Calculated properties

According to r2SCAN + Kubo-Greenwood on PBEsol geometries, random substitution of ruthenium by zirconium in hexagonal Ru (P63/mmc, hexagonal) (6.2 per 100 lattice sites, atoms at rest, averaged over directions) has a residual resistivity of 27.6 μΩ cm and a residual resistivity per defect concentration of 4.4 μΩ cm per % of sites. According to r2SCAN + Kubo-Greenwood on PBEsol geometries, random substitution of aluminum by phosphorus in cubic Al3Sc (Pm-3m, cubic) (5.8 per 100 lattice sites, or 8% of the Al sites, atoms at rest, averaged over directions) has a residual resistivity of 40.6 μΩ cm and a residual resistivity per defect concentration of 7.0 μΩ cm per % of sites. According to LDA + Kubo-Greenwood on PBEsol geometries, random substitution of copper by silver in cubic Cu (Fm-3m, cubic) (25.0 per 100 lattice sites, atoms at rest, averaged over directions) has a residual resistivity of 1.5 μΩ cm and a residual resistivity per defect concentration of 0.060 μΩ cm per % of sites. According to r2SCAN + Kubo-Greenwood on PBEsol geometries, Ni36Al24N40 in the amorphous state (melt-quenched, begun with parallel moments, atoms at rest, two spin channels in parallel) (remark: the same calculation in PBEsol missed its lab check on glasses; spin mixing could raise it; the true value may be far higher, owing to localization; functionals differ widely on it; some moments ended antiparallel, which may not be the lowest order; some light atoms bonded to each other; its elements have begun to separate, so it may depend on the cell's size; not fully relaxed; this functional tends to overestimate metals' moments; a learned potential made the glass) has a residual resistivity of 627 μΩ cm. At the LDA + Kubo-Greenwood on PBEsol geometries level, random substitution of tungsten by bromine in cubic W (Im-3m, cubic) (3.0 per 100 lattice sites, atoms at rest, averaged over directions) (remark: spin-orbit coupling, which is left out, would probably raise it) shows a residual resistivity of 32.5 μΩ cm and a residual resistivity per defect concentration of 11 μΩ cm per % of sites. According to r2SCAN + Kubo-Greenwood on PBEsol geometries, randomly placed interstitial O atoms in Ni2Al3 (P-3m1) (3.0 per 100 lattice sites, begun near sites of Ni, with those atoms pushed between the sites instead, atoms at rest, averaged over directions) (remark: not checked against measurements; not fully relaxed) has a residual resistivity of 72.4 μΩ cm and a residual resistivity per defect concentration of 24 μΩ cm per % of sites. According to PBEsol + Kubo-Greenwood, random substitution of silicon by lanthanum in tetragonal LaSi2 (I41/amd, tetragonal) (6.2 per 100 lattice sites, or 9% of the Si sites, atoms at rest, averaged over directions) (remark: from only two cells; the lattice partly rebuilt itself on relaxing; a cell changed shape, which a film might not allow) has a residual resistivity of 104 μΩ cm and a residual resistivity per defect concentration of 17 μΩ cm per % of sites. At the r2SCAN + Kubo-Greenwood on PBEsol geometries level, random substitution of nitrogen by chlorine in cubic NTa (Fm-3m, cubic) (12.0 per 100 lattice sites, or 24% of the N sites, atoms at rest, averaged over directions) (remark: the perfect host distorts too; part may come from the host's own distortion; the lattice partly rebuilt itself on relaxing; a cell changed shape, which a film might not allow; not fully relaxed) shows a residual resistivity of 278 μΩ cm and a residual resistivity per defect concentration of 23 μΩ cm per % of sites. At the PBEsol + Kubo-Greenwood level, Ru72Mo18N10 in the amorphous state (melt-quenched, atoms at rest) (remark: the same calculation in r2SCAN missed its lab check on glasses; a learned potential made the glass) shows a residual resistivity of 110 μΩ cm. According to r2SCAN + Kubo-Greenwood on PBEsol geometries, carbon atoms inserted at random interstitial positions in cubic AlCo (Pm-3m, cubic) (2.8 per 100 lattice sites, begun with parallel moments, atoms at rest, averaged over directions, two spin channels in parallel) (remark: not checked against measurements; over 15% unsure, as the sampled cells differ; spin mixing could raise it; some moments ended antiparallel, which may not be the lowest order; this functional tends to overestimate metals' moments) has a residual resistivity of 74.5 μΩ cm and a residual resistivity per defect concentration of 26 μΩ cm per % of sites. At the r2SCAN + Kubo-Greenwood on PBEsol geometries level, random substitution of aluminum by nickel in orthorhombic Al3Ni5 (Cmmm, orthorhombic) (6.2 per 100 lattice sites, or 17% of the Al sites, begun with parallel moments, atoms at rest, averaged over directions, two spin channels in parallel) (remark: the extrapolation to zero broadening is over 20% unsure; spin mixing could raise it; this functional tends to overestimate metals' moments) shows a residual resistivity of 62.2 μΩ cm and a residual resistivity per defect concentration of 10 μΩ cm per % of sites. According to PBEsol + Kubo-Greenwood, Ru36Al54O10 in the amorphous state (melt-quenched, atoms at rest) (remark: the same calculation in r2SCAN missed its lab check on glasses; the true value may be far higher, owing to localization; its elements have begun to separate, so it may depend on the cell's size; a learned potential made the glass) has a residual resistivity of 318 μΩ cm.